Simulation summary

At the RPBE ΔSCF on r2SCAN+rVV10 geometries level, a surface Rh atom (bonded to H and 9 Rh, and to C of the adsorbate; 0.2 Å above the adsorbate-free surface's top heavy atom) beside the adsorbed product of the step OMe* → H2C=O* + H* (earlier: OMe is adsorbed alone) on bare Rh(111) (coverage 1.01 per nm²) (remark: the product may have lower forms) shows a core-level Rh 3d5/2 binding energy (from the Fermi level, calibrated to one measured line) of 307.06 eV and a core-level Rh 3d5/2 binding-energy shift (relative to the substrate's own line) of -0.16 eV.